Simulation summary

At the evGW0 level, hexagonal BI3 (P63/m) shows a calculated energy gap of 4.96 eV.
At the PBEsol+DMFT at 600 K level, orthorhombic O4SnV (Cmmm) shows a minimum of the magnetic-ion character at the VBM and at the CBM (DMFT, 0 if gapless or if the gap is set by a wide band) of 85 %.
According to a study of an altermagnet's splitting in HSE06 (with r2SCAN's k-mesh correction), double perovskite O6OsSr2Y (remark: from a coarse k-mesh) has an average altermagnetic splitting ⟨ΔE⟩ from HSE06 of 0.013 eV.
According to r²SCAN, tetragonal La2O2Si (I4/mmm) (no spin) has a rigidity modulus of 29.5 GPa and a modulus of elasticity of 75.7 GPa.
According to r²SCAN, La3Ir3O11 (Pn-3) has a volumetric mass density of 9.06 g/cm3, an energy above the lowest-energy combination of other phases of -14 meV per atom, a cohesive energy Ec of 5.99 eV/atom and a N(EF) of 0.24 per eV per atom.
At the HSE level, CuAsTe (Pbcn) shows a calculated energy gap of 0.00 eV.
At the r2SCAN+U level, rhombohedral CoF6Zn (R-3) (element: Co) shows a Vzz(Co) of 13.99 10²¹ V/m², an EFG asymmetry parameter η at Co of 0.00, a cobalt-59 NQCC of 142.05 MHz and a position of the highest-frequency line in the Co-59 NQR spectrum of 30.44 MHz.
According to r²SCAN, Sc2V3O8 (C2/m) has a volumetric mass density of 4.37 g/cm3, an energy above the lowest-energy combination of other phases of 6 meV per atom and a cohesive energy Ec of 6.55 eV/atom.